1. monoclinic MnV2O6: r2SCAN+U elastic constant C44 51.7 GPa, elastic constant C55 48.9 GPa, elastic constant C66 59.0 GPa, elastic constant C15 -9.4 GPa, elastic constant C25 -28.5 GPa, elastic constant C35 -40.9 GPa
2. Nb2 Ta1 W1 (space group #216): r²SCAN Fermi-level DOS including spin-orbit effects 1.05 per eV per atom, E_coh with spin-orbit coupling 6.98 eV/atom
3. Y3Mg4Au4 (space group Immm): r²SCAN interband imaginary permittivity ε″ at 0.5 eV 72, interband imaginary permittivity ε″ at 0.75 eV 49, interband imaginary permittivity ε″ at 1 eV 36, interband imaginary permittivity ε″ at 1.25 eV 28, interband imaginary permittivity ε″ at 1.5 eV 23, interband imaginary permittivity ε″ at 2 eV 15
4. Ag1 Fe4 Pt5 (space group #123): r²SCAN ⟨V_Bader⟩(Fe) 10.0 Å^3, ⟨V_Bader⟩(Pt) 17.8 Å^3, ⟨V_Bader⟩(Ag) 14.9 Å^3
5. Cu2 Ge2 Np1 (space group #139): r²SCAN magnitude of the Np spin magnetic moment with spin-orbit coupling 3.54 μB
6. In3 Mg10 Zn3 (space group #189): r²SCAN electron population outside the atomic regions per formula unit 0.18
7. O6 Pb1 Pu1 Sr2 (space group #14): r²SCAN magnetization M 0.00 μB per atom
8. B1 F1 Se1 (space group #156): r2SCAN+rVV10 K0 37 GPa
9. La2Ni3AuSb4 (space group P-4m2): r²SCAN gold 5d occupation number per atom 9.6, mean energy of the filled gold 5d states measured from the Fermi level -5.59 eV, antimony 5s occupation number per atom 1.6, mean energy of the filled antimony 5s states measured from the Fermi level -10.13 eV, antimony 5p occupation number per atom 3.6, mean energy of the filled antimony 5p states measured from the Fermi level -3.84 eV
10. UNiGa5 (space group P4/mmm): r²SCAN (remark: metallic, and in good metals electrons carry most of the heat) B/G ratio 1.55, longitudinal sound velocity 4.62 km/s, transverse elastic wave velocity vt 2.72 km/s, average sound velocity 3.02 km/s, Debye characteristic temperature 347 K, κL,min 0.84 W/mK
11. Cr1 Si4 W1 (space group #123): r²SCAN Re(ε) at 633 nm 22, imaginary part of the dielectric function at 633 nm 9.6
12. Ca2GdRuO6 (space group Pc): r²SCAN maximum sphere-projected spin moment 6.85 μB, avg. spin splitting (VBM − 1 eV to VBM) 0.027 eV, mean spin splitting ⟨ΔEs⟩ of the empty bands (lowest 1 eV) 0.017 eV